DFT results

[HSE06+SOC] Be2SiO4 in R-3, holes: Seebeck coefficient at room temperature and a carrier concentration of 1e+18 cm⁻³ = 695 μV K⁻¹, Seebeck coefficient at room temperature and a carrier concentration of 1e+19 cm⁻³ = 497 μV K⁻¹, Seebeck coefficient at room temperature and a carrier concentration of 1e+20 cm⁻³ = 305 μV K⁻¹, Seebeck coefficient at room temperature and a carrier concentration of 1e+21 cm⁻³ = 144 μV K⁻¹